Computed values

Crystal, Space group, Case, Method, Remark, Substitutional energy [eV]
intermetallic CaLaPt4, F-43m, "Pd substitutional on Pt, 1 out of 16", DFT-HSE06, -, 0.37
BaCu2O4, I41/a, "S substituting for O, 1 in 16", DFT-r2SCAN, -, 1.96
HgZn3S3Te, P3m1, "P substitutional on S (next to 3 Hg and 1 Zn), 1 out of 12", PBEsol+D3, doubtful: it includes the strain energy of another functional's geometry, 1.18
intermetallic CrPt2Pd, P4/mmm, "Co substitutional on Cr, 1 out of 8", DFT-PBEsol, -, 0.98
intermetallic Sr2Cu3ZnSn4, C222, "Bi substitutional on Sn (site 1 of 3), 1 out of 12", PET-MAD-S 1.6 (machine-learned potential), -, 0.28
BiSb5S2Te7, P1, "Sn substitutional on Sb (site 2 of 5), 1 out of 10", optB88-vdW, doubtful: it includes the strain energy of another functional's geometry, -0.18
rhombohedral perovskite KNbO3, -, "La substitutional on K, 1 out of 7", DFT-HSE06, doubtful: it includes the strain energy of another functional's geometry, -2.99
intermetallic Zr4Ag, I4/mmm, "Au substitutional on Ag, 1 out of 5", OFR2, doubtful: it includes the strain energy of another functional's geometry, -1.03
intermetallic MoCoGa, F-43m, "Mn substitutional on Co, 1 out of 8", r2SCAN+rVV10, doubtful, 1.16
intermetallic CaRu2Ga3, Cmcm, "Co substitutional on Ru, 1 out of 8", DFT-PBEsol, -, -0.03
ilmenite-type CuVO3, R-3, "Sb substituting for Cu, 1 in 8", DFT-PBEsol, doubtful: two programs disagree under PBEsol, 0.54
pyrite-type PdN2, Pa-3, "Ru substitutional on Pd, 1 out of 16", r2SCAN+D3(BJ)-ATM+SOC, doubtful: it includes the strain energy of another functional's geometry, 0.30